First-principles data

According to r2SCAN+rVV10, a freestanding sheet of MoTe<sub>2</sub> (double layer, 180° relative rotation, Te facing a hollow of the other layer) (remark: doubtful: two programs disagree under rev-vdW-DF2) has an interlayer separation d (center to center) of 7.306 angstrom. At the PBE+D3(BJ) level, a freestanding sheet of VPO<sub>3</sub> (bilayer, 180° twist, O on top of O) shows an interlayer separation d (center to center) of 5.972 angstrom.